With HSE06, we obtain for tetragonal Y3Rh2Ag (No. 123) (+0.75% isotropic strain within the (001) plane) a calculated Eg of 0.00 eV. Calculations on rhombohedral YGaH6 (No. 166) with LAK yield a calculated Eg of 0.00 eV. Calculations on trigonal In2GaTeSe2 (No. 156) ([11-20] axis strained uniaxially by -0.8%) with HSE06+D3(BJ) yield a calculated Eg of 0.81 eV. With WC, we obtain for tetragonal AgZrZn2 (No. 123) a calculated Eg of 0.00 eV. Calculations on Co3Al2B2 (Cmmm) with r2SCAN yield a calculated Eg of 0.00 eV. With mBJ, we obtain for monoclinic Hf2ZrS2Se4 (No. 12) a calculated Eg of 1.12 eV. With HSE06, we obtain for trigonal BaSrAl2Ga2O8 (No. 147) ((0001)-plane biaxial strain: +1%, cell clamped out of plane) a calculated Eg of 5.28 eV. With HSE06, we obtain for tetragonal MgZnGe2P4 (No. 82) (in the MgCdGe2P4 lattice) a calculated Eg of 1.76 eV.